First-principles data

An H atom (neighbours Zn at 1.74 Å (which has 3 O), In at 1.91 Å (5 O); nearest O at 2.85 and 2.86 Å) at an O vacancy holding one H (charge 0; as H on metal; the missing O was bonded to 2 In and 2 Zn; nearest metals Zn at 1.9 Å, In at 2.0 Å, In at 2.5 Å, Zn at 2.8 Å and In at 3.5 Å) in melt-quenched amorphous InGaZnO₄ (quench rate 270 K/ps) was studied in DFT-r2SCAN (remark: not checked against measurements; a learned potential made the glass; this form is never the stable one in HSE06), where its isotropic ¹H hyperfine coupling equals 25.9 MHz, its principal ¹H hyperfine value (smallest in size) equals 23.9 MHz, its principal ¹H hyperfine value (middle in size) equals 24.4 MHz and its principal ¹H hyperfine value (largest in size) equals 29.5 MHz.